First-principles data

Q: What does ωB97M-V//ωB97X-D3(BJ) give for the gas-phase dissociation AlMe(NiPr2)⁺ → Al(NiPr2)⁺ + CH3 (remark: not checked against measurements)?
A: The energy change on dissociation at 0 K is 3.66 eV.

Q: What does ωB97M-V//ωB97X-D3(BJ) give for the gas-phase dissociation AlH2(iPr)⁺ → AlH(iPr) + H⁺ (remark: not checked against measurements)?
A: The energy change on dissociation at 0 K is 8.70 eV.